Within DFT (r2SCAN), intermetallic SrRuIn4 (Pmma, orthorhombic) is found to have a magnetic moment per atom of 0.00 μB/atom.
Within DFT (PBEsol), AlY5Si6O21 (C2, monoclinic) is found to have a magnetic moment per atom of 0.00 μB/atom.